DFT results

Calculations on the reaction Ni(CH2CHCH2)(Cp)* → Ni(CH2CHCH2)* + (Cp)* on Ni/Si-terminated NiSi(111) precovered with 7.8 Ni per nm² (1.16 nm² cell) with r²SCAN+rVV10//rev-vdW-DF2 (remark: the same calculation in rev-vdW-DF2 missed its lab check on clean surfaces' barriers; the clean surface was searched harder than the layer; only an estimate, as no saddle converged; it binds differently on the clean surface; the clean surface's value is doubtful) yield a transition-state destabilisation relative to the clean surface, both energies referenced to the gas (positive = less stable) of -2.40 eV.
Calculations on Ir(hfac)(CO)₂(ads) → Ir(hfac)(CO)(ads) + CO(ads) on Ir(111) bearing 7.4 Si atoms per square nanometre (1.61 nm² cell, hfac: hexafluoroacetylacetonate) with optB88-vdW//rev-vdW-DF2 (remark: the same calculation in rev-vdW-DF2 missed its lab check on clean surfaces' barriers; the barrier may be too high, as the path starts above the reactants' lowest state; it binds differently on the clean surface) yield a transition-state destabilisation relative to the clean surface, both energies referenced to the gas (positive = less stable) of 0.89 eV.
With RPBE//rev-vdW-DF2, we obtain for the reaction MoCp2Cl2* → Mo(cyclo[CCHCHCHCH])CpCl2* + H* on Mo(110) precovered with 9.1 NH per nm² (1.75 nm² cell) (remark: the layer has a lower arrangement that the search missed; the layer rearranges into a higher form than its reference, and a lower one may exist; the barrier may be too low, as DFT didn't follow the whole path; it binds differently on the clean surface) a transition-state destabilisation relative to the clean surface, both energies referenced to the gas (positive = less stable) of 2.38 eV.
With rev-vdW-DF2, we obtain for the reaction SiH2Cl2* → SiH2Cl* + Cl* on Co/Si-terminated CoSi(100) precovered with 0.6 iPr-dad per nm² (1.56 nm² cell, iPr-dad: 1,4-diisopropyl-1,4-diazabutadiene) (remark: this method missed its lab check on clean surfaces' barriers; the barrier may be far too high, as the path may not begin at the reactant's lowest pose; the clean surface's value is doubtful; the clean surface's cell may differ in width) a transition-state destabilisation relative to the clean surface, both energies referenced to the gas (positive = less stable) of -0.20 eV.
With optB88-vdW//rev-vdW-DF2, we obtain for the reaction Al(CH3)2Cl* → Al(CH3)2* + Cl* on Al-terminated Al3Ti(110) precovered with 15.0 F per nm² (1.4 nm² cell) (remark: the same calculation in rev-vdW-DF2 missed its lab check on clean surfaces' barriers; the layer has a lower arrangement that the search missed; the surface itself rearranges; the layer rearranges into a higher form than its reference, and a lower one may exist; may include a further rebuilding of the surface; only an estimate, as no saddle converged; it binds differently on the clean surface; the clean surface's value is doubtful) a transition-state destabilisation relative to the clean surface, both energies referenced to the gas (positive = less stable) of -0.27 eV.
With optB88-vdW//rev-vdW-DF2, we obtain for the reaction HCOOH* → HCOO* + H* on Ru(0001) precovered with 1.3 cod per nm² (1.59 nm² cell, cod: 1,5-cyclooctadiene) (remark: the same calculation in rev-vdW-DF2 missed its lab check on clean surfaces' barriers; the clean surface's cell may differ in width) a transition-state destabilisation relative to the clean surface, both energies referenced to the gas (positive = less stable) of -0.01 eV.
Calculations on the reaction Rh(EtCp)(chd)* → Rh(cyclo[CH2CHCHCHCHCH])(EtCp)* + H* on Rh(211) precovered with 11.2 H per nm² (1.78 nm² cell, chd: 1,3-cyclohexadiene) with RPBE//rev-vdW-DF2 (remark: the barrier may be far too high, as the path may not begin at the reactant's lowest pose; only an estimate, as no saddle converged; it binds differently on the clean surface; further bonds break past the saddle) yield a transition-state destabilisation relative to the clean surface, both energies referenced to the gas (positive = less stable) of 1.37 eV.
Calculations on dissociation of adsorbed SiH₂Cl₂ into SiHCl₂* and H* on Si-terminated CoSi₂(111) bearing 1.8 PF₃ per nm² (in-plane cell area 1.12 nm²) with optB88-vdW//rev-vdW-DF2 (remark: the same calculation in rev-vdW-DF2 missed its lab check on clean surfaces' barriers; the clean surface's value is doubtful) yield a transition-state destabilisation relative to the clean surface, both energies referenced to the gas (positive = less stable) of 0.16 eV.
Calculations on the reaction Ru(C6H6)(chd)* → Ru(chd)* + C6H6* on Al-terminated RuAl(100) precovered with 4.3 C2H5 per nm² (1.61 nm² cell, chd: 1,3-cyclohexadiene) with optB88-vdW//rev-vdW-DF2 (remark: the same calculation in rev-vdW-DF2 missed its lab check on clean surfaces' barriers; the barrier may be too high, as the path starts above the reactants' lowest state; the saddle has no imaginary mode on a rigid slab; the clean surface's value is doubtful) yield a transition-state destabilisation relative to the clean surface, both energies referenced to the gas (positive = less stable) of 0.36 eV.
With r²SCAN+rVV10//rev-vdW-DF2, we obtain for the dissociation of adsorbed Si₂H₆ into adsorbed SiH₃SiH₂ and H on the I-covered, Si-terminated Mo₃Si(110) surface (5.9 I nm⁻²) (in-plane cell area 1.35 nm²) (remark: the same calculation in rev-vdW-DF2 missed its lab check on clean surfaces' barriers; getting through the layer probably has a higher barrier; it binds differently on the clean surface) a transition-state destabilisation relative to the clean surface, both energies referenced to the gas (positive = less stable) of 1.58 eV.
With rev-vdW-DF2, we obtain for the reaction SiCH3* → CH3* + Si* on Si-terminated IrSi(011) (axes b < a < c) precovered with 12.7 Si per nm² (1.57 nm² cell) (remark: this method missed its lab check on clean surfaces' barriers) a transition-state destabilisation relative to the clean surface, both energies referenced to the gas (positive = less stable) of 0.91 eV.
With optB88-vdW//rev-vdW-DF2, we obtain for the reaction AlH(CH3)2* → Al(CH3)2* + H* on Al/Sc-terminated Al3Sc(111) precovered with 3.0 (Cp) per nm² (2.03 nm² cell) (remark: the same calculation in rev-vdW-DF2 missed its lab check on clean surfaces' barriers; the surface itself rearranges; may include a further rebuilding of the surface; the clean surface was searched harder than the layer; the clean surface's cell may differ in width) a transition-state destabilisation relative to the clean surface, both energies referenced to the gas (positive = less stable) of 0.34 eV.
With optB88-vdW//rev-vdW-DF2, we obtain for the reaction HI* → H* + I* on Ni-terminated δ-Ni2Si(100) (axes b < a < c) precovered with 6.7 I per nm² (in-plane cell area 1.05 nm²) (remark: the same calculation in rev-vdW-DF2 missed its lab check on clean surfaces' barriers; the barrier may be too high, as the path starts above the reactants' lowest state; the saddle is mainly another motion than the bond's breaking; the clean surface's value is doubtful) a transition-state destabilisation relative to the clean surface, both energies referenced to the gas (positive = less stable) of 0.39 eV.
Calculations on the reaction Ti(N(CH3)2)2Cl2* → Ti(N(CH3)2)Cl2* + N(CH3)2* on Si-terminated C54-TiSi2(111) precovered with 13.9 H per nm² (1.36 nm² cell) with rev-vdW-DF2 (remark: this method missed its lab check on clean surfaces' barriers; the surface itself rearranges; the layer rearranges into a higher form than its reference, and a lower one may exist; may include a further rebuilding of the surface; getting through the layer probably has a higher barrier; it binds differently on the clean surface) yield a transition-state destabilisation relative to the clean surface, both energies referenced to the gas (positive = less stable) of 1.06 eV.
With rev-vdW-DF2, we obtain for the NbCl₅* → NbCl₄* + Cl* step on NbSi₂(101̄2) with Si termination and 7.8 Cl per nm² preadsorbed (in-plane cell area 1.53 nm²) (remark: this method missed its lab check on clean surfaces' barriers; the layer has a lower arrangement that the search missed; the saddle has no imaginary mode on a rigid slab; the surface itself rearranges; the layer rearranges into a higher form than its reference, and a lower one may exist; it binds differently on the clean surface) a transition-state destabilisation relative to the clean surface, both energies referenced to the gas (positive = less stable) of 4.12 eV.
Calculations on the reaction AlH(CH3)2* → Al(CH3)2* + H* on Al-terminated θ-CuAl2(001) precovered with 2.2 Me-amd per nm² (1.83 nm² cell, Me-amd: N,N'-dimethylacetamidinate) with rev-vdW-DF2 (remark: this method missed its lab check on clean surfaces' barriers; the layer has a lower arrangement that the search missed; the clean surface's cell may differ in width) yield a transition-state destabilisation relative to the clean surface, both energies referenced to the gas (positive = less stable) of -0.37 eV.
Calculations on the reaction CH3* → CH2* + H* on Si-terminated tetragonal MoSi2(112) precovered with 6.5 CH3 per nm² (in-plane cell area 1.24 nm²) with rev-vdW-DF2 (remark: this method missed its lab check on clean surfaces' barriers; the layer has a lower arrangement that the search missed; the surface itself rearranges; the layer rearranges into a higher form than its reference, and a lower one may exist; may include a further rebuilding of the surface) yield a transition-state destabilisation relative to the clean surface, both energies referenced to the gas (positive = less stable) of 0.41 eV.
Calculations on the splitting of H₂* into 2 H* on IrAl(110) terminated by both Al and Ir, with H precoverage of 11.7 per nm² (in-plane cell area 1.02 nm²) with optB88-vdW//rev-vdW-DF2 (remark: the same calculation in rev-vdW-DF2 missed its lab check on clean surfaces' barriers; the clean surface's value is doubtful; it binds differently on the clean surface) yield a transition-state destabilisation relative to the clean surface, both energies referenced to the gas (positive = less stable) of 0.93 eV.